Simulation summary

We ran r2SCAN+rVV10//rev-vdW-DF2 on the reaction BH3* → BH2* + H* on Ir(211) precovered with 1.6 hfac per nm² (1.82 nm² cell, hfac: hexafluoroacetylacetonate) (remark: the same calculation in rev-vdW-DF2 missed its lab check on clean surfaces' barriers; no saddle, as the path falls straight to the products; a reactant or product has no intact minimum; further bonds break past the saddle) and found that its apparent barrier along the proposed path, referenced to the gas-phase reactant is -3.17 eV.